Q: What does r²SCAN+rVV10 give for InMe3 adsorbed on AlN(10-10), with one OH on each top Al and one H on each top N (coverage 1.08 per nm², intact) (remark: not checked against measurements; the surface is metastable, as it has a lower form)?
A: The adsorption energy E_ads (negative = exothermic) is -1.00 eV.